When a two-Si-backed N dangling-bond trap near Si3N4 on polar-face Al0.25Ga0.75N (amorphous Si3N4 on Al0.25Ga0.75N(000-1) (N face), interface no. 2, 4.6 Å from the interface into the Si3N4) is calculated with HISS (remark: one site in one model; the same calculation in HSE06 missed its lab check), the E(0/-1) − EV, with EV of Al0.25Ga0.75N is 2.03 eV.
When a near-interface interstitial H atom in the Al2O3-on-Al0.25Ga0.75N(0001) stack (z = 4.6 Å into the a-Al2O3 from interface 2, Al0.25Ga0.75N N face (000-1) against amorphous Al2O3, coordination 1 O (q = +1) and 2 Al (q = -1)) is calculated with TASK (remark: one site in one model; its depth differs with its charge; the same calculation in HSE06 missed its lab check), the E(+1/-1) − EV, with EV of Al0.25Ga0.75N is 2.62 eV.